When the (110) surface of cubic zinc sulphide (7.6 Å film) is calculated with GLLB-SC, the theoretical VBM–CBM gap is 4.4 eV. Experimentally, ZnS (sphalerite, F-43m) has a band gap of 3.8 eV (p-type).
We ran PBE on the (010) surface of Al$_2$AsGa$_2$P$_3$ (Cm) (3.9 Å film) and found that its theoretical VBM–CBM gap is 2.0 eV.
When a (001)-oriented film of Pb (metallic lead) (about 7 Å thick, with Ge for the outermost Pb) is calculated with PBEsol, the theoretical VBM–CBM gap is 0.0 eV.
We ran PBE0 on Ru$_4$Se$_3$Te$_5$ (R3) and found that its theoretical VBM–CBM gap is 1.5 eV.
When Ni6Sn2BiSb (Pmm2) is calculated with revPBE, the theoretical VBM–CBM gap is 0.0 eV.
When O$_5$SnW (Pmc2$_1$) is calculated with B3LYP, the theoretical VBM–CBM gap is 3.2 eV.
We ran LDA on MgCoTi2O6 (R3) and found that its theoretical VBM–CBM gap is 0.0 eV.
When a free-standing 2D crystal of BN (boron nitride) is calculated with PBE, the theoretical VBM–CBM gap is 4.7 eV.